DFT results

DFT-HSE06 gives a Ge vacancy near the interface of a HfO2/SiO2 bilayer on Si0.5Ge0.5(001) strained to match Si (interface 1, upper (001) surface of Si0.5Ge0.5 adjoining SiO2: site 1.7 Å within Si0.5Ge0.5, bonded to 4 Si) (remark: one site in one model; one charge is only metastable; the defect moves or rebonds away from this site; includes a wider rearrangement of the stack; not converged with the cell's size; this method missed its lab check; includes rebonding) a defect level above the Si0.5Ge0.5 VBM for a change of charge from +1 to 0 with atoms frozen in the initial-state geometry of 0.15 eV and a 1D configuration coordinate offset ΔQ, charge states +1/0 of 17.1 amu^½ Å.
DFT-HSE06 gives interstitial H near the interface of SiO2 on Si0.5Ge0.5(001) strained to Si (0.4 Å into the amorphous SiO2 from interface 2, bonded to 1 Si at charge +1, bonded to 1 Si at charge -1) (remark: one site in one model; its rebonding leaves an atom further out short of a bond; this method missed its lab check; includes rebonding) a defect level above the Si0.5Ge0.5 VBM for a change of charge from 0 to -1 with atoms frozen in the initial-state geometry of 0.65 eV, a Franck-Condon relaxation energy in charge state -1 after the vertical transition from 0 of 0.24 eV and a 1D configuration coordinate offset ΔQ, charge states 0/-1 of 2.9 amu^½ Å.
DFT-HSE06 gives a Si vacancy near the interface of pseudomorphic Si0.5Ge0.5 on Si(001) (4.8 Å into the Si from interface 1, at a site bonded to 4 Si) (remark: one site in one model; one charge is only metastable; this method missed its lab check) a defect level above the Si0.5Ge0.5 VBM for a change of charge from +1 to 0 with atoms frozen in the initial-state geometry of -0.13 eV, a Franck-Condon relaxation energy in charge state 0 after the vertical transition from +1 of 0.21 eV and a 1D configuration coordinate offset ΔQ, charge states +1/0 of 6.1 amu^½ Å.